SCAN+rVV10 gives the (101) surface of RhPtCu4 (P4/mmm) (10.5 Å film) (remark: doubtful: it includes the strain energy of another functional's geometry) a surface energy of 2.2 J/m².
GGA-PBEsol gives a neutral vacant aluminum site (Va_Al) in Al2FeMn (Fm-3m, No. 225) (supercell size: 32 atoms) (remark: doubtful) a net magnetic moment of the simulation cell (spin only) of 23.46 Bohr magnetons.
HSE predicts that Nb2LaO6(010) (C2/m, No. 12) (8.1 Å thin film) has a computed band gap of 1.4 eV.
r²SCAN gives Ir4Ti4Zr5(101) (I4/m, No. 87) (4.0 Å thin film) a density of states within about 0.2 eV of the Fermi energy of 1.119 states/eV per atom.
vdW-DF-cx gives Ga2GeSe(110) (I-42d, No. 122) (6.1 Å thin film) (remark: doubtful: it includes the strain energy of another functional's geometry) a surface energy of 0.7 J/m².
r²SCAN50 gives Sn8GeSi7 (P-4, No. 81) a computed width of the largest electronic gap close to E_F of 2.441 eV and a computed gap between the highest occupied and lowest unoccupied levels of 2.441 eV.
r²SCAN gives neutral antisite cobalt on the lithium sublattice (Co_Li) in CoZrLiGe (F-43m, No. 216) (supercell size: 32 atoms) a computed width of the largest electronic gap close to E_F of 0.634 eV and a computed gap between the highest occupied and lowest unoccupied levels of 0.634 eV.
r²SCAN+rVV10 gives the (110) surface of RuCoGaGe (F-43m) (4.2 Å film) (remark: doubtful) a net magnetic moment μ of 0.4 μ_B/atom.
HISS predicts that a (010) thin film of GaNaK2As2 (ca. 7 Å thick, outermost potassium exchanged for cesium) has an E_vac − E_CBM of 0.8 eV.
r²SCAN+SOC predicts that CuAgBaS2 (Cmme, No. 67) has a computed band gap of 1.4 eV.
HSE gives Sn2Ta2TiZrTe12 (P1, No. 1) a computed band gap of 0.0 eV.
r²SCAN gives the (110) surface of BaRu2O8 (C2/m) (14.1 Å film) a density of states within about 0.2 eV of the Fermi energy of 0.495 states/eV per atom, a degree of spin polarisation around E_F of 99.53 % and a highest spin moment of any atom of 0.485 Bohr magnetons.
BLYP predicts that TiZrAs2(11-20) (R3m, No. 160) (3.7 Å thin film) has a density of states within about 0.2 eV of the Fermi energy of 0.808 states/eV per atom.
DFT-LDA predicts that a two-dimensional (2D) nanosheet of Mo2TiS5Se (Cm, No. 8) (2L) has an E_vac − E_CBM of 6.1 eV.
GGA-PBEsol predicts that Al4Rh3 (R-3m, No. 166) has a lowest zone-center optical phonon frequency (negative if imaginary) of 120.8 cm^-1.
r²SCAN gives Co7Nb3Ti3 (R3m, No. 160) (remark: doubtful) an a-axis length of 4.834 Å and a unit-cell edge length c of 25.98 Å.
r²SCAN-L predicts that Sr2P (R-3m) (remark: doubtful: it includes the strain energy of another functional's geometry) has a formation energy per atom of -1.0 eV per atom.
HSEsol gives HfPtSi (Pnma) a computed gap between the highest occupied and lowest unoccupied levels of 0.000 eV.
optB88-vdW gives Sc8P2TeSeS4 (C2/m, No. 12) (remark: doubtful: it includes the strain energy of another functional's geometry) an energy of mixing ΔE_mix (reference states: Sc4PSeS2 and Sc4PTeS2, both in space group Imma) of -10.65 meV/atom.
r²SCAN predicts that gallium at the platinum position (Ga_Pt) (site 1 of 3) in Pt3TaSe6Te2 (P3m1, No. 156) (on 1 of 9 sublattice sites) has a density of states within about 0.4 eV of the Fermi energy of 0.339 states/eV per atom.
HISS predicts that U3HfN4 (Pm-3m, No. 221) (remark: doubtful) has an energy of mixing ΔE_mix (reference states: UN and HfN, both in space group Fm-3m) of -147.0 meV/atom.
HSE gives a neutral vacant aluminum site (Va_Al) in AlZnCu2Te4 (I-42m, No. 121) (supercell size: 32 atoms) a density of states within about 0.4 eV of the Fermi energy of 0.455 states/eV per atom.
r²SCAN gives In3S4 (P-1, No. 2) an a-axis length of 3.835 Å, a b lattice parameter of 6.549 Å and a unit-cell edge length c of 7.272 Å.
r²SCAN+SOC predicts that neutral antisite iridium on the zinc sublattice (Ir_Zn) in ZnIr5Mg2B2 (P4/mbm, No. 127) (relative to the pure elements, supercell of 40 atoms) (remark: doubtful: it includes the strain energy of another functional's geometry) has a ΔE_f of 1.4 eV.